ordered Mg0.5Zn0.5O (Pmn21, No. 31)
functional: rigid-ion Morse (force field)
bulk modulus B0: 134 GPa

BaSrF2Cl2 (R-3m, No. 166)
functional: PET-MAD-S 1.6 (machine-learned potential)
bulk modulus B0: 30 GPa

MgO (Fm-3m)
functional: DFT (PBE)
bulk modulus B0: 153 GPa
expt.: bulk modulus 160.3 GPa (isothermal)

CdS (F-43m, No. 216), in the unit cell of CdSe
functional: Stillinger-Weber (force field)
bulk modulus B0: 45 GPa
expt.: unstrained CdS (greenockite, P63mc): bulk modulus 62.7 GPa (single crystal, 298 K, adiabatic)